Computed values

Task: estimate the PBE result for Sb$_{2}$O$_{3}$ (antimony trioxide) (No. 217).
Answer: calculated energy band gap 3.24 eV
As measured, Sb2O3 (phase not stated) has a band gap of 4.2 eV.

Q: What does HSE06 give for Br2 I2 Ni1 (No. 12)?
A: The calculated energy band gap is 1.37 eV.